Calculated properties

C54 TiSi2(010), 10.2 Å thick film / PBE (remark: doubtful: it includes the strain energy of another functional's geometry) / specific surface energy: 1.92 J/m^2